KNb<sub>5</sub>O<sub>13</sub> in Pbcm | r2SCAN shifted to the HSE06 gap | long-wavelength index of refraction: 2.18 | ε<sub>∞</sub>: 4.75 | refractive index n (λ = 589 nm): 2.26 | long-wavelength birefringence: 0.041 | birefringence value (Δn) at λ = 589 nm: 0.048 | Abbe value: 21
AcCrRuO<sub>6</sub> in C2 | r2SCAN+U shifted to the HSE06 gap | long-wavelength index of refraction: 2.38 | ε<sub>∞</sub>: 5.68 | refractive index n (λ = 589 nm): 2.73 | long-wavelength birefringence: 0.238 | birefringence value (Δn) at λ = 589 nm: 0.426 | direct absorption onset at α = 1 μm⁻¹: 2.31 eV
FrNa<sub>2</sub>NbSe<sub>4</sub> in I-42m | r2SCAN+rVV10 shifted to the HSE06 gap | long-wavelength index of refraction: 2.21 | ε<sub>∞</sub>: 4.88 | refractive index n (λ = 589 nm): 2.42 | long-wavelength birefringence: 0.004 | birefringence value (Δn) at λ = 589 nm: 0.011 | direct absorption onset at α = 1 μm⁻¹: 2.57 eV
TlY(AsO<sub>4</sub>)<sub>2</sub> in I-4m2 | r2SCAN shifted to the HSE06 gap | long-wavelength index of refraction: 1.92 | ε<sub>∞</sub>: 3.69 | refractive index n (λ = 589 nm): 1.97 | long-wavelength birefringence: 0.082 | birefringence value (Δn) at λ = 589 nm: 0.079 | Abbe value: 26
bronze-phase titanium dioxide | r2SCAN shifted to the HSE06 gap | long-wavelength index of refraction: 2.22 | ε<sub>∞</sub>: 4.94 | refractive index n (λ = 589 nm): 2.30 | long-wavelength birefringence: 0.079 | birefringence value (Δn) at λ = 589 nm: 0.089 | Abbe value: 21; vs expt.: TiO2 (phase not stated): refractive index = 2.586; TiO2 (rutile, P42/mnm): electronic permittivity = 7.37 (weighted mean over directions), size of the birefringence = 0.29 (at 589 nm)
RbPdI2Br6 in P1 | r2SCAN+rVV10 shifted to the HSE06 gap | long-wavelength index of refraction: 2.65 | ε<sub>∞</sub>: 7.01 | refractive index n (λ = 589 nm): 2.26 | long-wavelength birefringence: 1.046 | birefringence value (Δn) at λ = 589 nm: 0.895 | direct absorption onset at α = 1 μm⁻¹: 1.27 eV
Sr<sub>2</sub>CePtO<sub>6</sub> in C2/m | r2SCAN shifted to the HSE06 gap | long-wavelength index of refraction: 2.21 | ε<sub>∞</sub>: 4.90 | refractive index n (λ = 589 nm): 2.30 | long-wavelength birefringence: 0.038 | birefringence value (Δn) at λ = 589 nm: 0.044 | Abbe value: 17
BaTm<sub>6</sub>Ge<sub>7</sub>O<sub>24</sub> in P2<sub>1</sub>/m | r2SCAN shifted to the HSE06 gap | long-wavelength index of refraction: 1.77 | ε<sub>∞</sub>: 3.14 | refractive index n (λ = 589 nm): 1.79 | long-wavelength birefringence: 0.022 | birefringence value (Δn) at λ = 589 nm: 0.023 | Abbe value: 54
cobalt mercury thiocyanate in I-4 | r2SCAN shifted to the HSE06 gap | long-wavelength index of refraction: 1.97 | ε<sub>∞</sub>: 3.89 | refractive index n (λ = 589 nm): 2.06 | long-wavelength birefringence: 0.190 | birefringence value (Δn) at λ = 589 nm: 0.232 | Abbe value: 15
BaCaZnSn in F-43m | r2SCAN shifted to the HSE06 gap | long-wavelength index of refraction: 7.77 | ε<sub>∞</sub>: 60.4 | refractive index n (λ = 589 nm): 2.56 | direct absorption onset at α = 1 μm⁻¹: 0.46 eV | computed absorption threshold measured from the band-gap energy: 0.18 eV | direct absorption onset at α = 10 μm⁻¹: 0.49 eV
Pb<sub>3</sub>Po<sub>2</sub>Br<sub>2</sub> in C2/m | r2SCAN+rVV10 shifted to the HSE06 gap | long-wavelength index of refraction: 3.49 | ε<sub>∞</sub>: 12.2 | refractive index n (λ = 589 nm): 4.90 | long-wavelength birefringence: 0.864 | birefringence value (Δn) at λ = 589 nm: 2.069 | direct absorption onset at α = 1 μm⁻¹: 1.30 eV
Zn<sub>3</sub>MnSe<sub>4</sub> in P-43m | r2SCAN shifted to the HSE06 gap | long-wavelength index of refraction: 2.44 | ε<sub>∞</sub>: 5.93 | refractive index n (λ = 589 nm): 2.61 | direct absorption onset at α = 1 μm⁻¹: 2.47 eV | computed absorption threshold measured from the band-gap energy: 0.05 eV | direct absorption onset at α = 10 μm⁻¹: 3.66 eV
BiCuGe<sub>2</sub>O<sub>6</sub> in C2/c | r2SCAN shifted to the HSE06 gap + SOC | long-wavelength index of refraction: 2.07 | ε<sub>∞</sub>: 4.28 | refractive index n (λ = 589 nm): 2.19 | long-wavelength birefringence: 0.114 | birefringence value (Δn) at λ = 589 nm: 0.205 | direct absorption onset at α = 1 μm⁻¹: 2.40 eV
BaAgScTe2Se in Cmcm | r2SCAN+rVV10 shifted to the HSE06 gap | long-wavelength index of refraction: 2.88 | ε<sub>∞</sub>: 8.31 | refractive index n (λ = 589 nm): 3.32 | long-wavelength birefringence: 0.121 | birefringence value (Δn) at λ = 589 nm: 0.079 | direct absorption onset at α = 1 μm⁻¹: 1.65 eV
Rb<sub>3</sub>NaCu<sub>2</sub>P<sub>2</sub> in Pm | r2SCAN+rVV10 shifted to the HSE06 gap | long-wavelength index of refraction: 2.52 | ε<sub>∞</sub>: 6.35 | refractive index n (λ = 589 nm): 3.14 | long-wavelength birefringence: 0.450 | birefringence value (Δn) at λ = 589 nm: 1.127 | direct absorption onset at α = 1 μm⁻¹: 1.83 eV
Ba2PaAmO6 in R-3m | r2SCAN shifted to the HSE06 gap | long-wavelength index of refraction: 1.96 | ε<sub>∞</sub>: 3.84 | refractive index n (λ = 589 nm): 2.00 | long-wavelength birefringence: 0.003 | birefringence value (Δn) at λ = 589 nm: 0.001 | Abbe value: 32
Cu2ZrTeSe2 in C2/m | r2SCAN shifted to the HSE06 gap | long-wavelength index of refraction: 3.35 | ε<sub>∞</sub>: 11.2 | refractive index n (λ = 589 nm): 3.52 | long-wavelength birefringence: 0.536 | birefringence value (Δn) at λ = 589 nm: 0.626 | direct absorption onset at α = 1 μm⁻¹: 0.89 eV
Fr<sub>4</sub>I<sub>3</sub>Cl in Cmmm | r2SCAN shifted to the HSE06 gap + SOC | long-wavelength index of refraction: 1.71 | ε<sub>∞</sub>: 2.91 | refractive index n (λ = 589 nm): 1.74 | long-wavelength birefringence: 0.004 | birefringence value (Δn) at λ = 589 nm: 0.004 | Abbe value: 27
Sn<sub>2</sub>Nb<sub>2</sub>O<sub>7</sub> in C2/m | r2SCAN shifted to the HSE06 gap | long-wavelength index of refraction: 2.37 | ε<sub>∞</sub>: 5.63 | refractive index n (λ = 589 nm): 2.52 | long-wavelength birefringence: 0.111 | birefringence value (Δn) at λ = 589 nm: 0.144 | direct absorption onset at α = 1 μm⁻¹: 2.75 eV
Rb₂PdI₂Br₂ in Pmm2, orthorhombic | r2SCAN+rVV10 shifted to the HSE06 gap | long-wavelength index of refraction: 1.89 | ε<sub>∞</sub>: 3.58 | refractive index n (λ = 589 nm): 2.00 | long-wavelength birefringence: 0.310 | birefringence value (Δn) at λ = 589 nm: 0.430 | direct absorption onset at α = 1 μm⁻¹: 2.80 eV
KHgCoCl<sub>6</sub> in C2 | r2SCAN+U+rVV10 shifted to the HSE06 gap | long-wavelength index of refraction: 1.79 | ε<sub>∞</sub>: 3.19 | refractive index n (λ = 589 nm): 1.91 | long-wavelength birefringence: 0.217 | birefringence value (Δn) at λ = 589 nm: 0.274 | direct absorption onset at α = 1 μm⁻¹: 2.49 eV
ZnTe in P-3m1 | r2SCAN shifted to the HSE06 gap + SOC | long-wavelength index of refraction: 2.75 | ε<sub>∞</sub>: 7.57 | refractive index n (λ = 589 nm): 3.04 | long-wavelength birefringence: 0.098 | birefringence value (Δn) at λ = 589 nm: 0.206 | direct absorption onset at α = 1 μm⁻¹: 2.39 eV; vs expt.: ZnTe (cubic, F-43m): refractive index = 2.7 (at 10600 nm), electronic permittivity = 7.3 (300 K)
Na<sub>2</sub>TlPbCl<sub>6</sub> in R3 | r2SCAN+rVV10 shifted to the HSE06 gap | long-wavelength index of refraction: 2.19 | ε<sub>∞</sub>: 4.82 | refractive index n (λ = 589 nm): 1.66 | long-wavelength birefringence: 0.123 | birefringence value (Δn) at λ = 589 nm: 0.108 | direct absorption onset at α = 1 μm⁻¹: 0.92 eV
Cs<sub>4</sub>Ce<sub>3</sub>NdS<sub>8</sub> in R-3m | r2SCAN+rVV10 shifted to the HSE06 gap | long-wavelength index of refraction: 2.01 | ε<sub>∞</sub>: 4.06 | refractive index n (λ = 589 nm): 2.07 | long-wavelength birefringence: 0.069 | birefringence value (Δn) at λ = 589 nm: 0.082 | Abbe value: 22